First-principles data

triclinic C14H20CuN4O12Zn (#2), (10-2) facet, terminated by a half layer of H4O2 over HO by r2SCAN+rVV10 => tensile surface stress averaged over directions 0.2 N/m
monoclinic Cl6LiRb2V (#12), (100) facet, terminated by Rb over Cl by r2SCAN+U => tensile surface stress averaged over directions 0.1 N/m
tetragonal AuGa2Sc2 (#127), (110) facet, terminated by a half layer of Au over Sc by r2SCAN meta-GGA => tensile surface stress averaged over directions 1.3 N/m
monoclinic Gd2MoO6, (110) facet, terminated by O over O, O, Mo, 2 O, Gd and O by r2SCAN meta-GGA => tensile surface stress averaged over directions 0.6 N/m
maricite-type AgMgO4V, (100) facet, terminated by a half layer of Mg over 3 O by r2SCAN meta-GGA => tensile surface stress averaged over directions -0.6 N/m
tetragonal Co2MgSi (#123), (100) facet, terminated by a half layer of Co over MgSi by r2SCAN meta-GGA => tensile surface stress averaged over directions 1.5 N/m
monoclinic rubidium fluorosulfite (#11), (10-1) facet, terminated by S over 2 O by r2SCAN meta-GGA => tensile surface stress averaged over directions 0.1 N/m
Ga2SbAs (I-42d), (001) surface, ending in half a plane of Ga over SbAs by r2SCAN+rVV10 => tensile surface stress averaged over directions 0.3 N/m
MgNiSnO4 (Imma), (110) surface, ending in half a plane of Mg over NiSnO4 by r2SCAN+U => tensile surface stress averaged over directions 0.5 N/m
LiSi2B (P42/nmc), (001) surface, ending in Li over Si by r2SCAN meta-GGA => tensile surface stress averaged over directions -0.2 N/m
monoclinic O13Sr2Ti6 (#12), (20-1) facet, terminated by O over O and Sr by r2SCAN+U => tensile surface stress averaged over directions 0.1 N/m
monoclinic In2S3Sn2 (#15), (221) facet, terminated by a half layer of In4Sn4S2 over S by r2SCAN+rVV10 => tensile surface stress averaged over directions -0.2 N/m